DFT results

formula	case	theory	remark	reaction threshold energy from thermochemistry at 0 K [eV]
the gas-phase dissociative ionization e⁻ + Ru(chd)(CO) → Ru(CO)⁺ + chd + 2 e⁻	chd: 1,3-cyclohexadiene	ωB97M-V//ωB97X-D3(BJ)	not checked against measurements; far from the other functionals	9.87